First-principles data

Task: estimate the r2SCAN meta-GGA result for a Zn atom (neighbours O at 1.95, 1.97, 2.11 and 2.14 Å; nearest metal Zn at 2.74 Å; 2.6 Å from the defect) at an O vacancy (charge +1; the missing O was bonded to 1 Ga and 2 Zn; nearest metals Zn at 1.8 Å, Zn at 2.6 Å, Ga at 3.5 Å, Zn at 3.6 Å and Zn at 3.6 Å) in amorphous InGaZnO4 (remark: not checked against measurements; a learned potential made the glass; it may ionize in a larger cell; the isotropic part lacks core polarization; this form is never the stable one in HSE06).
Answer: ⁶⁷Zn isotropic hyperfine parameter A_iso 80.0 MHz, smallest-magnitude principal value of the ⁶⁷Zn hyperfine tensor 71.0 MHz, intermediate-magnitude ⁶⁷Zn A-tensor principal component 78.0 MHz and largest-magnitude principal value of the ⁶⁷Zn hyperfine tensor 91.0 MHz